Calculated properties

* beta-Ga2O3 (C2/m), Se on O's site, in its lowest form at each charge: DD-r²SCAN (remark: not checked against measurements) V_rel (q = +2, EF = VBM) 13.3 Å^3, relaxation volume (charge state +2, electron reservoir at the CBM) 27.7 Å^3, dΔE_f/dε for (001) in-plane biaxial strain (positive in tension), q = +2, εF = 0 at the VBM -126 meV/%, strain derivative of the defect formation energy under uniaxial tension along [100], charge state +2, Fermi level at the VBM 21 meV/%
* bare Pt(111), reaction MoF6 → MoF5* + F*, 1.07 nm² cell: optB88-vdW//r²SCAN+rVV10 (remark: not checked against measurements; its electronic state is in doubt) reaction energy from the separated reactants to the adsorbed products 0.35 eV
* Rh2Si (Pnma, No. 62), single Si self-diffusion hop by the vacancy mechanism, jump vector (-0.5, 0, -0.29) in fractional coordinates, jump length 3.46 Å: PBEsol (remark: not checked against measurements) migration energy Em 2.79 eV
* amorphous SiO2 surface bearing 4.1 OH groups per nm², reaction O-H* + MoO2Br2 → O-MoO2Br* + HBr at a full inhibitor layer of acetic acid (bound by AcOH + OH* → C2H3O2* + H2O; 3.4 per nm²), surface cell area 1.45 nm²: r²SCAN+rVV10 (remark: not checked against measurements; one patch of a glass that a learned potential made; the slab has a lower form) ETS − E(separated reactants) 0.63 eV, activation barrier from the adsorbed state 1.52 eV, change in transition-state energy due to the inhibitor (inhibited − uninhibited, most favorable site on each) 0.68 eV, reaction energy from the separated reactants to the adsorbed products -0.30 eV, overall energy change of reaction from isolated reactants to isolated products 0.05 eV
* loss of one O atom from adsorbed CH2ICHO to the Ru(0001) surface, leaving CH2ICH* and O*: optB88-vdW//rev-vdW-DF2 (remark: the same calculation in rev-vdW-DF2 missed its lab check; further bonds break past the saddle) activation barrier relative to the adsorbed reactant 1.42 eV, transition-state energy referenced to the vapor-phase reactant -0.63 eV
* diamond cubic Si, Te(Si), charge +1, spin 1/2, about Td symmetry, nucleus: Si with 4 Si at 2.35 to 2.36 Å, 3.64 Å from the atom with the most spin, mean of 12 alike: DD-PBE0 on HSE06 geometries (remark: probably depends on the cell's size; sensitive to the k-mesh) spin density integrated over the atom's Voronoi cell 0.008 electrons
* InGaZnO4 in the amorphous state, Zn atom (bonded to 4 O; 3.40 Å from the defect) at an O vacancy holding one H (charge -1; as H on metal; the missing O was bonded to 2 In, 1 Ga and 1 Zn; nearest metals In at 2.1 Å, Ga at 2.1 Å, Zn at 2.2 Å, In at 2.3 Å and Zn at 3.3 Å): HSE06 on r²SCAN geometries (remark: such values missed their lab check; a learned potential made the glass; it may ionize in a larger cell; metals trap two of the electrons, and in HSE06 such forms are almost never as stable as charge +1) zinc-67 quadrupolar coupling C_Q -18.2 MHz
* Pd4S (P-42_1c, No. 114), r²SCAN geometry: HSE06 average Fermi velocity 4.18 ×10⁵ m/s
* fluorite-type CoSi2, Be(Co): RPBE (remark: not checked against measurements) isotropic elastic dipole (positive for lattice expansion) -0.7 eV
* gaseous Se(SiMe3)2: PBE0-D3(BJ) Se-Si bond distance, center to ligand 2.290 Å, IAO partial charge of the central Se atom -0.43 e, Q_Bader of the central Se -1.29 e
* substrate-free HfO2 film with a thickness of 8 cation layers, cut parallel to the (001) plane of the polar Pca21 crystal, [001] polar axis, two-sided H2O adsorption, 2 per side per 26 Å² cell, sides defined by the as-cut polarization: one-shot HSE06 on r²SCAN+rVV10 orbitals and geometries (remark: not checked against measurements) total energy of the corresponding bulk phase relative to the bulk m-phase (P21/c) 71.9 meV per cation
* gaseous Ir(N2), name: (dinitrogen)iridium: ωB97M-V//ωB97X-D3(BJ) energy change of the cation on relaxation from the neutral geometry -0.11 eV